Computed values

Crystal & Case & Method & Remark & Result \\
\hline
Ho-substituted polar orthorhombic ZrO$_{2}$ with Ho on 6.25% of cation sites and 1.56% of the O sites vacant to compensate it & mechanically free, single Zr$_{30}$Ho$_{2}$O$_{63}$ SQS, monodomain, long axis as 1, polarization as 3, sign of P taken from the fluorite reference & HSE & not checked against measurements & e33 piezoelectric coefficient -1.22 C/m²; e31 piezoelectric coefficient -1.60 C/m²; e32 piezoelectric coefficient -1.65 C/m²; e15 piezoelectric coefficient -0.25 C/m²; e24 piezoelectric coefficient 0.62 C/m² \\
wurtzite ZnO with Mn on 4.17% of the cation sites & stress-free, one quasi-random Zn46Mn2O48 cell, single domain & r²SCAN & not checked against measurements; the gap is narrow, which makes responses unsure & e33 piezoelectric coefficient 1.27 C/m²; e31 piezoelectric coefficient -0.64 C/m²; e15 piezoelectric coefficient -0.50 C/m²; piezoelectric stress constant e$_{31}$,f of a clamped thin film -1.30 C/m² \\
polar orthorhombic Hf$_{0.5}$Zr$_{0.5}$O$_{2}$ (space group Pca2_1) with 9.38% of the cations replaced by La and 9.38% by V & mechanically free, single Hf$_{13}$Zr$_{13}$La$_{3}$V$_{3}$O$_{64}$ SQS, monodomain, long axis as 1, polarization as 3, sign of P taken from the fluorite reference & GGA-PBEsol & not checked against measurements; the polar phase is strongly distorted; functionals disagree widely & e33 piezoelectric coefficient -2.25 C/m² \\
polar orthorhombic ZrO$_{2}$ (space group Pca2_1) with 3.12% of the cations replaced by Ga and 3.12% by V & mechanically free, single Zr$_{30}$GaVO$_{64}$ SQS, monodomain, long axis as 1, polarization as 3, sign of P taken from the fluorite reference & GGA-PBEsol & not checked against measurements & e33 piezoelectric coefficient -1.75 C/m²; e31 piezoelectric coefficient -2.39 C/m²; e32 piezoelectric coefficient -2.11 C/m²; e15 piezoelectric coefficient -0.42 C/m²; e24 piezoelectric coefficient 0.87 C/m² \\